## interstitial H near the interface of amorphous Al2O3 on amorphous SiO2, 3.0 Å into the amorphous Al2O3 from interface 1, bonded to 1 O at charge +1, bonded to 2 Al at charge -1
r2SCAN results
remark: one site in one model; shallow levels aren't counted; its depth differs with its charge
stable charge state at the a-Al2O3 VBM: 1 e
equilibrium defect charge in the n-type limit, E_F = E_C of amorphous Al2O3: -1 e